Calculated properties

hexagonal CrMo2N4V (P-6m2, hexagonal) by PET-OMAD-S (machine-learned potential) → mean atomic volume 9.0 Å3/atom
wurtzite AlSb, +2% (10-10) biaxial strain, out-of-plane dimension fixed by rSCAN → calculated Eg 1.20 eV [observed: unstrained AlSb (phase not stated): band gap 1.6 eV (indirect, approximate absorption edge, optical absorption)]
GaTe, sheet by PBEsol → ΔEf -0.29 eV/atom
cubic AgSnZn2 (F-43m, cubic) by PBEsol (remark: doubtful: the k-mesh, or the interpolation on it, may be too coarse) → electronic density of states near the Fermi level (within about 0.2 eV) 0.462 states/eV per atom
monoclinic ordered Zr0.5Ti0.5S2 (P2_1/m, monoclinic) by PBE → average S-site bond length (first coordination sphere) 2.517 Å
rhombohedral AgSbSeTe (R3m, rhombohedral) by PET-OMAD-S (machine-learned potential) → lowest zone-centre optic mode frequency (negative when imaginary) 75.12 1/cm
monoclinic Au3CuSn4 (C2/m, monoclinic), -3% (001) biaxial strain, out-of-plane dimension fixed by PBE → electronic density of states near the Fermi level (within about 0.2 eV) 0.329 states/eV per atom, strain energy 23.41 meV per atom, mean biaxial stress (tension positive) -5.906 GPa
orthorhombic Nb2O8TiV (Pmmm, orthorhombic) by PBE (remark: doubtful: it includes the strain energy of another functional's geometry) → ΔEf -2.77 eV/atom
monoclinic LuO8ScTa2 (P2, monoclinic) by PBE (remark: doubtful: it includes the strain energy of another functional's geometry) → ΔEf -3.26 eV/atom
BaCo2Bi2O (P4/mmm), -2.25% biaxial strain in the (001) plane, other dimensions held by PBE → net magnetic moment μ 0.53 μ_B/atom
BaTiV2O8 (I-4m2) by r2SCAN → calculated direct gap Eg,dir 1.825 eV
hexagonal Ga2Y (P6/mmm, hexagonal), +1.5% [0001] uniaxial strain by r2SCAN → electronic density of states near the Fermi level (within about 0.2 eV) 0.357 states/eV per atom, average Fermi velocity 6.853 10⁵ m/s, strain energy 1.640 meV per atom